First-principles data

With HSE06, we obtain for Ba2ZnNAs [P21/m] an atomic volume of 26.2 Å³ per atom.